| Formula | Space group | Case | Functional | Remark | Lowest optical phonon at the zone centre (negative if imaginary) [cm⁻¹] |
|---|---|---|---|---|---|
| PbPdF$_{6}$ | #148 | +2% biaxial strain in the (0001) plane, other dimensions held | HSE06 hybrid DFT | doubtful: it relaxed to a cell whose proportions differ from the given one's by over 8% | 47.46 |